PBEsol+DMFT gives IrNiCsCl6 (P312) a largest lasting moment of a d shell in the paramagnet of 1.873 μB and a largest instantaneous moment of a d shell of 1.908 μB.

PBEsol+DMFT predicts that Zn2MnSrBaAs2O2 (I4mm) (+0.5% biaxial strain in the (001) plane) has a largest lasting moment of a d shell in the paramagnet of 4.668 μB and a largest instantaneous moment of a d shell of 4.700 μB.

PBEsol+DMFT gives B2 CoFe (Pm-3m) (+1.6% uniaxial strain along [001], other dimensions held) a largest lasting moment of a d shell in the paramagnet of 2.327 μB and a largest instantaneous moment of a d shell of 2.626 μB.

PBEsol+DMFT predicts that Tl2Ti6O (Fm-3m) has a largest lasting moment of a d shell in the paramagnet of 0.245 μB and a largest instantaneous moment of a d shell of 1.675 μB.

PBEsol+DMFT predicts that NiSrO3 (P63mc) has a largest lasting moment of a d shell in the paramagnet of 0.016 μB and a largest instantaneous moment of a d shell of 1.177 μB.

PBEsol+DMFT gives NiMnSi (Cm) a largest lasting moment of a d shell in the paramagnet of 1.667 μB, a largest instantaneous moment of a d shell of 2.488 μB and a mass enhancement of the quasiparticles of 2.721.

PBEsol+DMFT predicts that anti-NiAs-type NbN has a largest lasting moment of a d shell in the paramagnet of 0.054 μB, a largest instantaneous moment of a d shell of 1.565 μB and a mass enhancement of the quasiparticles of 1.073.

PBEsol+DMFT predicts that cubic perovskite SrNbO3 (Pm-3m) (-0.8% biaxial strain in the (111) plane) has a largest lasting moment of a d shell in the paramagnet of 0.167 μB, a largest instantaneous moment of a d shell of 1.492 μB and a mass enhancement of the quasiparticles of 1.216.

PBEsol+DMFT gives Nb2TaS3Se3 (Cm) a largest lasting moment of a d shell in the paramagnet of 0.245 μB, a largest instantaneous moment of a d shell of 1.705 μB and a mass enhancement of the quasiparticles of 1.122.

PBEsol+DMFT gives Pt3Fe2Mn2 (Imm2) a largest lasting moment of a d shell in the paramagnet of 2.141 μB and a largest instantaneous moment of a d shell of 2.851 μB.

PBEsol+DMFT gives Al4PtRu3 (Pmmm) a largest lasting moment of a d shell in the paramagnet of 0.079 μB, a largest instantaneous moment of a d shell of 1.370 μB and a mass enhancement of the quasiparticles of 1.137.

PBEsol+DMFT gives Fe2Sb3 (R-3c) a largest lasting moment of a d shell in the paramagnet of 0.432 μB, a largest instantaneous moment of a d shell of 1.743 μB and a mass enhancement of the quasiparticles of 1.509.

PBEsol+DMFT predicts that L12 NbRu3 (Pm-3m) has a largest lasting moment of a d shell in the paramagnet of 0.153 μB, a largest instantaneous moment of a d shell of 1.704 μB and a mass enhancement of the quasiparticles of 1.210.

PBEsol+DMFT gives RuBaO4 (I41/a) (remark: not the ground state) a largest lasting moment of a d shell in the paramagnet of 1.281 μB and a largest instantaneous moment of a d shell of 1.959 μB.

PBEsol+DMFT gives Au2AgCuBa4O8 (I4/mmm) a largest lasting moment of a d shell in the paramagnet of 0.089 μB, a largest instantaneous moment of a d shell of 0.794 μB and a mass enhancement of the quasiparticles of 1.015.

PBEsol+DMFT predicts that lithium niobite (NbLiO2) has a largest lasting moment of a d shell in the paramagnet of 0.046 μB and a largest instantaneous moment of a d shell of 1.510 μB.